Computed values

Formula  Symmetry  Method  Result  experimental value
Ge₇Si₅  Cm  SevenNet-0 (machine-learned potential)  shear modulus (VRH average) 29.99 GPa; E_Hill 78.26 GPa; Poisson's ratio (Hill) 0.305; Vickers hardness (empirical model) 4.529 GPa  -
ordered CoTa₂.₅Nb₀.₅S₆  P321  PET-OMat-S (machine-learned potential)  shear modulus (VRH average) 64.56 GPa; E_Hill 152.5 GPa; highest Gamma-point phonon wavenumber of the calculated cell 384.2 cm-1; mixing enthalpy with respect to P6322 CoTa₃S₆ and P6322 CoNb₃S₆ -1.370 meV/atom  -
Fe₅Ti₃  Im3̄m  PET-OMat-S (machine-learned potential)  shear modulus (VRH average) 88.19 GPa; E_Hill 224.5 GPa; second-order elastic constant C11 287.4 GPa; second-order elastic constant C12 103.7 GPa; second-order elastic constant C44 85.84 GPa; Poisson's ratio (Hill) 0.273  -
AlZnMn₂  P4/mmm  PET-OMat-S (machine-learned potential)  shear modulus (VRH average) 82.23 GPa; E_Hill 194.8 GPa; second-order elastic constant C11 218.3 GPa; second-order elastic constant C12 39.82 GPa; second-order elastic constant C13 65.15 GPa; second-order elastic constant C33 155.0 GPa  -
FePdSnPb3  C2  SevenNet-0 (machine-learned potential)  shear modulus (VRH average) 15.63 GPa; E_Hill 43.01 GPa; highest Gamma-point phonon wavenumber of the calculated cell 152.8 cm-1; mixing enthalpy with respect to I422 FePdPb₄ and I422 FePdSn₄ 9.385 meV/atom  -
CuZnS2  P3m1  PET-OMat-S (machine-learned potential)  shear modulus (VRH average) 22.66 GPa; E_Hill 61.63 GPa; second-order elastic constant C11 104.8 GPa; second-order elastic constant C12 62.12 GPa; second-order elastic constant C13 48.32 GPa; second-order elastic constant C33 135.7 GPa  -
zinc-blende aluminum arsenide  F4̄3m  GGA-PBEsol  shear modulus (VRH average) 39.37 GPa; E_Hill 99.97 GPa; second-order elastic constant C11 107.7 GPa; second-order elastic constant C12 54.55 GPa; second-order elastic constant C44 51.25 GPa; Poisson's ratio (Hill) 0.270  shear modulus 42.4 GPa, Young's modulus 116 GPa, C11 119.9 GPa (zincblende), C12 57 GPa (zincblende, 298 K), C44 59 GPa, Poisson's ratio 0.3 (zincblende)
ordered In₀.₈Al₀.₂P₀.₆Sb₀.₂As₀.₂  Pm  PET-MAD-S 1.6 (machine-learned potential)  shear modulus (VRH average) 28.26 GPa; E_Hill 73.26 GPa; highest Gamma-point phonon wavenumber of the calculated cell 371.4 cm-1; mixing enthalpy with respect to R3m In₄AlP₃As₂ and R3m In₄AlP₃Sb₂ 4.757 meV/atom; Poisson's ratio (Hill) 0.296; Vickers hardness (empirical model) 4.268 GPa  -
molybdenum trioxide (MoO₃)  P4/nmm  SevenNet-0 (machine-learned potential)  shear modulus (VRH average) 55.37 GPa; E_Hill 136.4 GPa; second-order elastic constant C11 254.0 GPa; second-order elastic constant C12 148.3 GPa; second-order elastic constant C13 50.32 GPa; second-order elastic constant C33 51.76 GPa  -
Sb₂SSeTe  R3m  MACE-MPA-0+D3(BJ) (machine-learned potential)  shear modulus (VRH average) 16.51 GPa; E_Hill 43.63 GPa; second-order elastic constant C11 70.03 GPa; second-order elastic constant C12 32.22 GPa; second-order elastic constant C13 31.33 GPa; second-order elastic constant C33 46.10 GPa  -
Sn₃Si₈Ge  P31m  PET-OMat-S (machine-learned potential)  shear modulus (VRH average) 41.07 GPa; E_Hill 101.5 GPa; highest Gamma-point phonon wavenumber of the calculated cell 440.3 cm-1; mixing enthalpy with respect to P3m1 SnGe₃ and P3m1 SnSi₃ 5.158 meV/atom; Poisson's ratio (Hill) 0.236; Vickers hardness (empirical model) 6.202 GPa  -
Zn₆Eu₃AsP₅  P31m  MACE-MPA-0 (machine-learned potential)  shear modulus (VRH average) 35.55 GPa; E_Hill 90.12 GPa; highest Gamma-point phonon wavenumber of the calculated cell 289.4 cm-1; mixing enthalpy with respect to P3̄m1 EuZn₂P₂ and P3̄m1 EuZn₂As₂ 2.158 meV/atom; Poisson's ratio (Hill) 0.268; polycrystalline longitudinal sound velocity 4.354 km/s  -
Hf6CN5  C2/m  PET-OMat-S (machine-learned potential)  shear modulus (VRH average) 147.7 GPa; E_Hill 370.5 GPa; Poisson's ratio (Hill) 0.254; polycrystalline longitudinal sound velocity 5.762 km/s; vt (polycrystal) 3.308 km/s; elastic Debye temperature θD 480.2 K  -
ordered Ta₀.₅Nb₀.₅As₀.₅P₀.₅  Imm2  PET-OMAD-S (machine-learned potential)  shear modulus (VRH average) 92.45 GPa; E_Hill 236.2 GPa  -
Hf3C2N  I4/mmm  PET-MAD-S 1.6 (machine-learned potential)  shear modulus (VRH average) 171.5 GPa; E_Hill 409.4 GPa; second-order elastic constant C11 438.2 GPa; second-order elastic constant C12 159.2 GPa; second-order elastic constant C13 73.19 GPa; second-order elastic constant C33 516.7 GPa  -
ordered Si₀.₂₅Ge₀.₇₅  P4̄m2  GGA-PBEsol  shear modulus (VRH average) 52.39 GPa; E_Hill 127.6 GPa; enthalpy of mixing ΔH_mix with respect to pure Fd3̄m silicon and Fd3̄m germanium 14.98 meV/atom; Poisson's ratio (Hill) 0.218; polycrystalline longitudinal sound velocity 5.618 km/s; vt (polycrystal) 3.374 km/s  -
Pd6Si2Ge  P-6  PET-OMAD-S (machine-learned potential)  shear modulus (VRH average) 56.70 GPa; E_Hill 154.0 GPa; highest Gamma-point phonon wavenumber of the calculated cell 373.1 cm-1; mixing enthalpy with respect to P6̄2m Pd₂Ge and P6̄2m Pd₂Si -11.85 meV/atom; Poisson's ratio (Hill) 0.358; polycrystalline longitudinal sound velocity 5.062 km/s  -
Ga₃B₂As₄Sb  R3m  GGA-PBE  shear modulus (VRH average) 45.89 GPa; E_Hill 113.1 GPa; second-order elastic constant C11 129.9 GPa; second-order elastic constant C12 37.51 GPa; second-order elastic constant C13 32.25 GPa; second-order elastic constant C33 174.0 GPa  -
GaIn₅PAs₅  Cm  SevenNet-l3i5 (machine-learned potential)  shear modulus (VRH average) 24.66 GPa; E_Hill 63.75 GPa; highest Gamma-point phonon wavenumber of the calculated cell 313.6 cm-1  -
ordered In₀.₅Ga₀.₅Sb₀.₇₅P₀.₂₅  R3m  PET-MAD-S 1.6 (machine-learned potential)  shear modulus (VRH average) 23.87 GPa; E_Hill 61.31 GPa; second-order elastic constant C11 77.07 GPa; second-order elastic constant C12 29.78 GPa; second-order elastic constant C13 28.85 GPa; second-order elastic constant C33 99.31 GPa  -
PtSnS₂Se₂  Imm2  PET-MAD-S 1.6 (machine-learned potential)  shear modulus (VRH average) 26.06 GPa; E_Hill 65.36 GPa; Poisson's ratio (Hill) 0.254  -
ordered CdTe₀.₅Se₀.₅  P4̄m2  LDA  shear modulus (VRH average) 15.31 GPa; E_Hill 41.79 GPa; mixing enthalpy with respect to F4̄3m CdTe and F4̄3m CdSe 14.25 meV/atom; Poisson's ratio (Hill) 0.365; polycrystalline longitudinal sound velocity 3.479 km/s; vt (polycrystal) 1.605 km/s  -
rock-salt calcium sulfide  -  vdW-DF-cx  shear modulus (VRH average) 42.79 GPa; E_Hill 104.1 GPa; second-order elastic constant C11 141.9 GPa; second-order elastic constant C12 20.85 GPa; second-order elastic constant C44 33.83 GPa; Poisson's ratio (Hill) 0.216  -
ordered Rb₀.₅K₀.₅Ba₀.₅Sr₂.₅  Amm2  PET-OMat-S (machine-learned potential)  shear modulus (VRH average) 3.82 GPa; E_Hill 9.84 GPa; highest Gamma-point phonon wavenumber of the calculated cell 96.15 cm-1; mixing enthalpy with respect to P6̄m2 RbKBa₆ and P6̄m2 RbKSr₆ 1.038 meV/atom; Poisson's ratio (Hill) 0.287; polycrystalline longitudinal sound velocity 2.319 km/s  -